Crystal & Space group & System & Functional & Remark & Result \\
\hline
bare NiSi (010) substrate (Pnma axes, b < a, c) & - & C atom (bonded to 2 C and O, and to Ni of the surface) of intact adsorbed acetylacetone (enol), at a coverage of 0.89/nm² & RPBE ΔSCF on r²SCAN+rVV10 geometries & its lab check passed, but had no case like this; the thin slab distorts; the surface is metastable, as it has a lower form & C 1s XPS peak position on a Fermi-referenced binding-energy scale calibrated with one measured line 286.11 eV \\
unsupported orthorhombic TiO$_{2}$(110) film (α-PbO$_{2}$ type, Pbcn, 3 cation layers) & - & indexed with a = 4.5 Å, b = 5.5 Å, c = 4.9 Å, no adsorbates & LDA on r²SCAN+rVV10 geometries & not checked against measurements & E$_{surf}$ (mean of both faces) 1.15 J m⁻²; unsigned vacuum potential jump ΔV$_{vac}$ between opposite faces 0.00 eV \\
β-Si3N4 & P63/m & Ir on Si's site, net spin 1 μB at charge 0 and 2 μB at charge -1 & HISS & the spin is unsure; such values missed their lab check & emission bandwidth at 0 K for electron capture by a center of charge 0 0.56 eV; emission linewidth at 0 K for hole capture by the -1 charge state 0.56 eV \\
bare W(110) & - & (cyclopentadienyl)tris(dimethylamido)hafnium adsorbed on a full inhibitor layer of acetic acid (bound by AcOH → C2H3O2* + ½ H2; 7.4 per nm²), 1.48 nm² cell & rev-vdW-DF2//r²SCAN+rVV10 & not checked against measurements & molecular adsorption energy, E(surface + molecule) − E(surface) − E(molecule) -0.51 eV \\
bare Ru(0001) & - & bis(ethylcyclopentadienyl)ruthenium adsorbed on a full inhibitor layer of CF3COOH (bound by CF3COOH → C2O2F3* + ½ H2; 6.3 per nm²), 1.57 nm² cell, gas at 10 Pa & transition-state theory on optB88-vdW//r²SCAN+rVV10 & not checked against measurements; with estimated vibrations & log10 θ$_{eq}$ of the intact molecule at 250 °C, neglecting reactions -4.8 \\
the reaction H2O* + Cl* → HCl* + OH* on Si-terminated C49-TiSi2(021) (axes a < c < b) & - & - & r²SCAN+rVV10//rev-vdW-DF2 & not checked against measurements & reaction energy E$_{rxn}$, non-interacting separate adsorbates 0.33 eV \\
AlI$_{2}$* + CuI* -> AlI$_{3}$* + Cu* on Al-terminated θ-CuAl$_{2}$ (001) & - & - & optB88-vdW//rev-vdW-DF2 & this method puts whole depositions too far uphill; the surface itself rearranges & reaction energy E$_{rxn}$, non-interacting separate adsorbates 0.30 eV \\
layered hexagonal (held flat) AlN with Er on 8.33% of the cation sites & - & stress-free, one quasi-random Al44Er4N48 cell & r²SCAN+rVV10 & not checked against measurements & unit-cell dimension a 3.346 Å; unit-cell parameter c 4.234 Å \\
monoclinic (P21/c) ZrO2 with Y on 3.12% of the cation sites, Ga on 3.12% of the cation sites and compensating vacancies on 1.56% of the O sites & - & stress-free, one quasi-random Zr30YGaO63 cell & hybrid DFT (HSE06) & not checked against measurements & minimum pseudocubic lattice parameter 5.159 Å; intermediate axis length of the pseudocubic unit cell 5.191 Å; longest pseudocubic axis 5.334 Å \\
the intermediate in the aqueous cleavage of the Si-N bond of Si(OH)3-NHSiH3 (a cluster model of silicon nitride) by H2F3⁻ & - & 3 further explicit waters, etchant at 1 mol/L, associative path; at this point: adduct & B3LYP-D4/C-PCM & - & Si–N(leaving group) distance 1.977 Å; new Si–F bond length 1.713 Å; angle of the new bond relative to the bond to the leaving group 177 ° \\
zinc blende boron nitride & - & H$_\text{i}$-H$_\text{i}$ complex, lowest-energy structure taken separately for each charge & DD-r²SCAN & the pair may not be bound; not checked against measurements & (+2/0) defect level above the top of the valence band 2.37 eV; pressure coefficient of the (+2/0) charge transition level with respect to the valence band edge -2 meV/GPa; pressure coefficient of E$_{C}$ − ε(+2/0) 6 meV/GPa \\
As dangling bond (backed by one Al, one Ga and one In) with added OH near the interface of Al2O3 on As-terminated In0.5Ga0.5As(001) & - & in In$_{0.5}$Ga$_{0.5}$As, 0.8 Å from the lower As-terminated In$_{0.5}$Ga$_{0.5}$As(001)/Al$_{2}$O$_{3}$ interface (no. 2) & HISS & one site in one model; shallow levels aren't counted; a lower structure may be missing; the passivant also bonds to other atoms; the passivant doesn't stay bonded at the defect; the defect moves or rebonds away from this site; a nearby site is lower; a lower state of another sort isn't counted & lowest-energy charge state with the Fermi level at the In$_{0.5}$Ga$_{0.5}$As valence band edge 0.00 e; q (E$_{F}$ at In$_{0.5}$Ga$_{0.5}$As CBM) -2 e \\
gaseous BCl3(AsH3)⁺ & - & doublet, in loosely held pieces, cation of: (arsine)trichloroboron & ωB97X-D3(BJ) & DFT may falsely share the charge between the ion's pieces & zero-point energy E$_{ZP}$ 0.869 eV; lowest normal-mode frequency (harmonic) 31 cm-1; highest harmonic frequency 2405 cm-1 \\
MeOH adsorbed on bare α-MoO3(010) & - & non-dissociative adsorption, θ = 0.77 nm⁻² & r²SCAN+rVV10 & - & sum of the net atomic Bader charges over the adsorbate 0.02 e; vacuum level shift upon adsorption -0.40 eV \\
monoclinic zirconia & P2$_{1}$/c, monoclinic & Ca$_\text{Zr}$, spin state with total moment 1 μB for defect charge -1 and 0 μB for defect charge -2 & DD-r²SCAN & one charge is never the lowest (negative U); such barriers missed their lab check, and real ones can be far lower & electron capture barrier E$_{b}$ (classical, CCD, initial charge state q = -1) 2.26 eV \\
gaseous Mo(CH3)F4 & - & - & ωB97M-V//ωB97X-D3(BJ) & - & ground-state multiplicity 2 \\